Computed values

HSE run on TaCoSn [F-43m], on the lattice of VCoSn finished: calculated minimum direct band gap = 2.001 eV, maximum local spin moment = 0.000 Bohr magnetons
r2SCAN-L run on YRbS2 [P63/mmc, no. 194], +1.5% isotropic strain within the (10-10) plane finished: calculated minimum direct band gap = 3.176 eV
HSE run on ZnBeTe2 [I-42d, no. 122] finished: calculated minimum direct band gap = 2.854 eV, harmonic mean of the directional hole effective masses = 0.271 m_0
DD-r2SCANH run on ZnMg6O7 [R-3m, no. 166] finished: calculated minimum direct band gap = 7.097 eV
M06-SX run on TlY2CsSe4 [P-6m2, no. 187], [0001] axis strained by +1%, remaining dimensions unchanged finished: calculated minimum direct band gap = 3.001 eV
HSE run on InK4I3Br2 [C2/m, no. 12], uniaxially strained by +3% along [010] finished: calculated minimum direct band gap = 3.462 eV
evGW@r2SCAN run on CsHBrI [Pm, no. 6] finished: calculated minimum direct band gap = 7.240 eV
M05-2X run on beta-Ge3N4 [P63/m], -1% biaxial strain in the (10-10) plane finished: calculated minimum direct band gap = 7.223 eV
SCAN run on ZnHgMgSe3 [P3m1, no. 156] finished: calculated minimum direct band gap = 0.667 eV
HSE run on NaLiS [F-43m] finished: calculated minimum direct band gap = 4.165 eV
DD-RSH-CAM run on InCl [Cmcm, no. 63], +0.75% isotropic strain within the (001) plane finished: calculated minimum direct band gap = 2.149 eV
DSH run on CdHgBe2Te4 [P3m1] finished: calculated minimum direct band gap = 1.645 eV
DD-RSH-CAM run on RbCsPtF6 [P312] finished: calculated minimum direct band gap = 10.02 eV
GGA-PBEsol run on AgAsSnS4 [Imma, no. 74] finished: calculated minimum direct band gap = 0.611 eV
BEEF-vdW run on SeS2 [C2], +1.5% uniaxial strain along [010] (remark: doubtful: it relaxed to a cell whose proportions differ from the given one's by over 8%) finished: calculated minimum direct band gap = 2.147 eV
M05 run on CsYTe2 [R3m], on the lattice of CsBiTe2 finished: calculated minimum direct band gap = 3.503 eV
DSH run on ZrBaAsPO8 [Cm, no. 8], -1.6% isotropic strain within the (001) plane finished: calculated minimum direct band gap = 8.328 eV
evGW0@r2SCAN run on In2LaCsBr6 [R3, no. 146] finished: calculated minimum direct band gap = 5.482 eV
HSE run on SnCu2ZnTe3Se [Cm, no. 8] (remark: doubtful) finished: calculated minimum direct band gap = 0.567 eV
HSEsol run on AgBa2Sb [Fm-3m, no. 225], lattice fixed to that of Ca2AgSb finished: calculated minimum direct band gap = 0.509 eV
PBEsol+D3(BJ) run on chalcopyrite BeSiAs2 finished: calculated minimum direct band gap = 0.835 eV
r²SCAN run on InLi5O4 [C2/m, no. 12] finished: calculated minimum direct band gap = 2.939 eV
GGA-PBEsol run on Sr2SnTe3Se [Ama2] finished: calculated minimum direct band gap = 1.173 eV
SOGGA run on PdKCsGe2 [P-6m2, no. 187], +2% (10-10) biaxial strain, out-of-plane dimension fixed finished: calculated minimum direct band gap = 0.377 eV